With LDA, we obtain for a (10-10)-oriented surface of FeNi (R-3m, No. 166) (5.8 Å slab) (remark: doubtful: it includes the strain energy of another functional's geometry) a surface energy of 3.2 J/m2.
Calculations on SnZr3O4F6 (Fm-3m) with GGA-PBEsol yield a m<sub>e</sub>* of 0.96 m0.